Simulation summary

Within DFT-PBEsol, the (110) surface of Hf2ZrNi (P4/mmm) (6.7 Å film) is found to have a workfunction of 3.9 eV.